Simulation summary

According to DFT-r2SCAN, Al2InNP2 [P3m1, trigonal] (at 4 GPa) has a lowest optical phonon at the zone centre (negative if imaginary) of 73.72 cm⁻¹.
At the DFT-PBEsol level, CdHgTe5Zn3 [Imm2, orthorhombic] shows a lowest optical phonon at the zone centre (negative if imaginary) of 25.30 cm⁻¹.
At the DFT-PBEsol level, MoIr5 [Cmmm] shows a lowest optical phonon at the zone centre (negative if imaginary) of 105.6 cm⁻¹.
According to MACE-MPA-0 (machine-learned potential), NbO6Rb2Ta [Imm2, orthorhombic] has a lowest optical phonon at the zone centre (negative if imaginary) of 66.74 cm⁻¹.
At the DFT-HSE06 level, WSi3C4 [Amm2] shows a lowest optical phonon at the zone centre (negative if imaginary) of 147.9 cm⁻¹.
According to BEEF-vdW, As2O2Se [I4/mmm, tetragonal] has a lowest optical phonon at the zone centre (negative if imaginary) of -213.5 cm⁻¹.
At the DFT-r2SCAN level, O6PbSc2Ti [R3, rhombohedral] (+1.2% biaxial strain in the (0001) plane) shows a lowest optical phonon at the zone centre (negative if imaginary) of 76.92 cm⁻¹, a mean electronic relative permittivity of 5.590, a long-wavelength refractive index (mean over directions) of 2.364 and a birefringence (extraordinary less ordinary index) of -0.097.
At the DFT-PBEsol level, O6PtSSr [P312, trigonal] shows a lowest optical phonon at the zone centre (negative if imaginary) of 124.4 cm⁻¹, a mean electronic relative permittivity of 4.651, a long-wavelength refractive index (mean over directions) of 2.157 and a birefringence (extraordinary less ordinary index) of -0.514.
According to DFT-PBEsol, H6NaRuY [F-43m, cubic] (-2.4% biaxial strain in the (111) plane) has a lowest optical phonon at the zone centre (negative if imaginary) of 173.5 cm⁻¹, a mean electronic relative permittivity of 5.624, a long-wavelength refractive index (mean over directions) of 2.372 and a birefringence (extraordinary less ordinary index) of -0.009.
According to DFT-r2SCAN, AgAuSc [I4mm, tetragonal] has a lowest optical phonon at the zone centre (negative if imaginary) of 108.9 cm⁻¹.
According to N12, Ga3IrLa [I4mm, tetragonal] has a lowest optical phonon at the zone centre (negative if imaginary) of 73.51 cm⁻¹.
At the HSE06+D3(BJ) level, Ca3S4Sb2Te2 [R-3m, rhombohedral] shows a lowest optical phonon at the zone centre (negative if imaginary) of 29.79 cm⁻¹.
At the DFT-r2SCAN level, C3Si2Ti [P3m1, trigonal] (at 10 GPa) shows a lowest optical phonon at the zone centre (negative if imaginary) of 47.18 cm⁻¹.
At the DFT-PBEsol level, AgCuS6Sc2Sn2 [Cm, monoclinic] shows a lowest optical phonon at the zone centre (negative if imaginary) of 28.75 cm⁻¹.
According to optB86b-vdW, N3Nb2Ta [P4/mmm, tetragonal] has a lowest optical phonon at the zone centre (negative if imaginary) of 139.8 cm⁻¹.
At the DFT-PBEsol level, NbTa2W3 [Amm2] shows a lowest optical phonon at the zone centre (negative if imaginary) of 119.0 cm⁻¹, an electron-phonon coupling constant λ of 0.325 and an electrons' mean free path at 300 K of 12.23 nm.
According to PET-MAD-S 1.6 (machine-learned potential), AlAs3BGa [C2221, orthorhombic] has a lowest optical phonon at the zone centre (negative if imaginary) of 98.81 cm⁻¹, a mean lattice thermal conductivity at 300 K of 41.84 W/(m K) and a mean lattice thermal conductivity at 300 K with a single isotope of each element of 42.74 W/(m K).
At the r2SCAN+D3(BJ) level, PtS6SnZr [P3m1, trigonal] (+2.25% shear strain between [1-100] and [0001]) shows a lowest optical phonon at the zone centre (negative if imaginary) of 21.04 cm⁻¹.
At the SCC-DFTB (tight binding) level, hcp Ag [P63/mmc] (+6.75% shear strain between [0001] and [11-20]) shows a lowest optical phonon at the zone centre (negative if imaginary) of 36.58 cm⁻¹.
According to DFT-PBEsol, LaMg2Zn2 [I4/mmm, tetragonal] has a lowest optical phonon at the zone centre (negative if imaginary) of 95.30 cm⁻¹.
According to DFT-PBEsol, AgLuOSe [P4/nmm, tetragonal] has a lowest optical phonon at the zone centre (negative if imaginary) of 26.90 cm⁻¹.
At the r2SCAN+D3(BJ) level, SbPTeSe2 [Cm] shows a lowest optical phonon at the zone centre (negative if imaginary) of -91.11 cm⁻¹.
At the PET-MAD-S 1.6 (machine-learned potential) level, Ge3MoSiTi [C2, monoclinic] shows a lowest optical phonon at the zone centre (negative if imaginary) of 114.0 cm⁻¹.
At the DFT (LDA) level, inverse perovskite InNSc3 (-3% uniaxial strain along [111], other dimensions held) shows a lowest optical phonon at the zone centre (negative if imaginary) of 158.4 cm⁻¹.
At the DFT-PBEsol level, Mg5PdZn [P4/mmm, tetragonal] shows a lowest optical phonon at the zone centre (negative if imaginary) of 93.37 cm⁻¹.
According to DFT-PBEsol, SiTi3 [I4/mmm, tetragonal] (on the lattice of Ti3Ge) has a lowest optical phonon at the zone centre (negative if imaginary) of 173.5 cm⁻¹, a resistivity from phonons at 300 K (in the basal plane) of 45.53 μΩ cm, a resistivity from phonons at 300 K (along c) of 64.85 μΩ cm, an electron-phonon coupling constant λ of 0.537 and an electrons' mean free path at 300 K of 2.731 nm.
At the DFT-PBEsol level, IrNbTaTi [F-43m, cubic] shows a lowest optical phonon at the zone centre (negative if imaginary) of 157.5 cm⁻¹, an electron-phonon coupling constant λ of 0.342 and an electrons' mean free path at 300 K of 6.957 nm.
According to DFT (LDA), AlGaPSb [Pmc21, orthorhombic] has a lowest optical phonon at the zone centre (negative if imaginary) of 52.54 cm⁻¹.
At the DFT-PBEsol level, Ge2Hf6Ni [P-62m, hexagonal] shows a lowest optical phonon at the zone centre (negative if imaginary) of 98.76 cm⁻¹.
According to DFT-PBEsol, Hf4InN2Sn [P-6m2, hexagonal] has a lowest optical phonon at the zone centre (negative if imaginary) of 51.64 cm⁻¹, a resistivity from phonons at 300 K (in the basal plane) of 17.13 μΩ cm, a resistivity from phonons at 300 K (along c) of 52.72 μΩ cm, an electron-phonon coupling constant λ of 0.387 and an electrons' mean free path at 300 K of 7.097 nm.
According to PET-OMat-S (machine-learned potential), CdHg2Te4Zn [P-4m2, tetragonal] (+1% biaxial strain in the (110) plane) has a lowest optical phonon at the zone centre (negative if imaginary) of 23.77 cm⁻¹.
According to MACE-MPA-0 (machine-learned potential), GaIn2PSb2 [P3m1, trigonal] (on the lattice of In2GaAsSb2) has a lowest optical phonon at the zone centre (negative if imaginary) of 24.80 cm⁻¹.